Calculated properties

Calculations on an O atom (bonded to 3 In and 1 Zn; 3.49 Å from the defect) at interstitial H (charge -1; as a hydroxyl; nearest metals In at 2.6 Å, Zn at 2.6 Å, Ga at 2.7 Å, Ga at 2.8 Å and In at 3.0 Å) in InGaZnO4 with an amorphous structure with r²SCAN (remark: such values missed their lab check; a learned potential made the glass; metals trap two of the electrons, and in HSE06 such forms are almost never as stable as charge +1; includes a lasting rearrangement of the glass) yield a nuclear quadrupole coupling constant C_Q of ¹⁷O of 3.09 MHz and a quadrupolar asymmetry parameter η_Q of 0.28.
With r²SCAN-D4//PBE0-D3(BJ), we obtain for the gas-phase reaction PH2(SMe) → PH + MeSH (remark: not checked against measurements; the saddle lies below the separated products; the products need a change of spin) an enthalpy of activation at 298 K (one step) of 210.8 kJ/mol.
With r²SCAN-D4//ωB97X-D3(BJ), we obtain for the dissociative (e,2e) reaction of gas-phase CoF4 leading to neutral CoF3 and the F⁺ ion (remark: not checked against measurements) a thermochemical threshold at 0 K of 20.06 eV.
With optB88-vdW//rev-vdW-DF2, we obtain for the dissociation of adsorbed SiBr3N(CH3)2 to adsorbed N(CH3)2 and SiBr3 on Si-terminated TiSi(210) (lattice constants b < c < a) (remark: not checked against measurements) a reaction energy with each species adsorbed separately of -1.13 eV.